With r2SCAN, we obtain for trigonal Ta3NbV8 in P3m1 an EFG tensor eigenvalue Vzz for Nb of 2.42 ×10²¹ V/m², a Nb-site field-gradient asymmetry parameter of 0.00, a Nb quadrupolar coupling constant CQ (absolute value) of 18.8 MHz and a highest zero-field quadrupole resonance frequency of the Nb nuclei of 3.13 MHz.
Calculations on monoclinic C6H16I2N2Pd in C2/c with r²SCAN+rVV10 yield a calculated minimum direct energy gap of 1.91 eV and a calculated band gap with SOC of 1.81 eV.
Calculations on monoclinic CaWO4 in P2/c with r2SCAN yield a mean Bader effective charge QB of Ca of 1.65 e, a mean Bader effective charge QB of W of 3.09 e and a mean Bader effective charge QB of O of -1.19 e.
With r²SCAN+U, we obtain for orthorhombic LiV(HPO4)2 in P21212 an electron effective mass along c of 1.3 m₀.
With HSE06, we obtain for triclinic Li2PbUCl8 in P-1 a calculated minimum direct energy gap of 3.17 eV.
Calculations on Hf2Ni2Sb in P4/mbm with r2SCAN yield a mean Bader basin volume V_Bader of Hf of 14.1 Å^3, a mean Bader basin volume V_Bader of Ni of 15.8 Å^3 and a mean Bader basin volume V_Bader of Sb of 24.0 Å^3.
Calculations on monoclinic C4H14N2O10Te2V2 in P21/c with r²SCAN+U+rVV10 yield an intralayer electron effective mass of 9.4 m₀, a DOS effective mass md* of the conduction band of 15 m₀, an effective density of states for electrons at T = 300 K of 1.5e+21 cm^-3, a CB1–CB2 separation of 0.00 eV, a valence-band hole effective mass of 4.5 m₀ and a hole effective mass parallel to the layers of 3.0 m₀.
With r²SCAN+U shifted to the HSE06 gap, we obtain for orthorhombic MnP3O9 in P212121 an E_onset (direct absorption, α = 1/μm) of 3.65 eV, a calculated E_onset − Eg of 0.03 eV, an E_onset (direct absorption, α = 10/μm) of 4.41 eV, a 589 nm absorption coefficient due to k-conserving transitions of 0.00 per μm and a theoretical maximum power conversion efficiency of a 0.5 μm thick solar cell from direct absorption of 0.5 %.
Calculations on orthorhombic C3H7CdCl2NO2 in Pna21 with r²SCAN+rVV10 yield a formation enthalpy of -0.71 eV/atom.
Calculations on orthorhombic NiIr in Pnma with r2SCAN yield a saturation magnetisation μ_0M_s of 0.25 T and a spin polarisation P(EF) of -13 %.
Calculations on tetragonal Rb3Cr(O2)4 in I-42m with r2SCAN yield a mh* (ab plane) of 5.3 m₀.
Calculations on LaB2C in R-3m with r2SCAN yield a spectral reflectance R(λ) at 450 nm of 37 %, a spectral reflectance R(λ) at 550 nm of 40 %, a spectral reflectance R(λ) at 633 nm of 41 % and a spectral reflectance R(λ) at 650 nm of 41 %.